Formula & Space group & System & Functional & Result & experiment \\
\hline
tetragonal WGe₂ (tungsten digermanide) & I4/mmm & (001) slab, film thickness 16.4 Å & r²SCAN+rVV10 & calculated band gap 0.0 eV & - \\
Bi4Te3S3 & - & sheet & PBE+D3(BJ) & valence band maximum below the vacuum level 5.6 eV & - \\
MgSn3O4 & Pmm2 & sheet, 1 layer & HSE06@PBE & calculated band gap 3.5 eV & - \\
tetragonal HfGeSi₂O₈ & I-4m2 & - & SevenNet-l3i5 (machine-learned potential) & atomic volume 10 Å^3/atom & - \\
tetragonal germania & - & - & GGA-PBE & lattice constant a 4.486 Å; length of lattice vector c 2.908 Å; density ρ 5.938 g/cm³; mean NN distance 1.901 Å; average bond length from Ge to its 6 closest atoms 1.916 Å & a = 4.394, c = 2.852 Å (rutile), density = 6.26 g/cm³ (rutile, X-ray) \\
rhombohedral TiZr₂S₃Se₃ & R3 & - & PET-OMAD-S+D3(BJ) (machine-learned potential) & bulk modulus K 47 GPa & - \\
rhombohedral WTiC₂ & R-3m & B-on-C substitution (B_C), 1 out of 26 & r²SCAN & ΔE_sub 0.1 eV & - \\
monoclinic HfSi₅N₈ & Pm & Ce-on-Si substitution (Ce_Si) (site 5 of 5), 1 out of 15 & GGA-PBE & ΔE_sub 1.7 eV & - \\